DFT results

| Crystal | Space group | Functional | Remark | Formation energy [eV per atom] |
|---|---|---|---|---|
| MgZnSbI | #156 | SevenNet-0 (machine-learned potential) | doubtful: it relaxed to a cell whose proportions differ from the given one's by over 8% | -0.4 |